First-principles data

Q: What does r²SCAN+rVV10 give for Al(CH3)3 adsorbed on the bare Co(0001) surface (coverage 1.19 per nm², reacted: split into AlCH3 (on Co) and 2 × CH3 (on Co), 2 Al-C bonds opened)?
A: The adsorption energy contribution from nonlocal vdW correlation is -0.60 eV.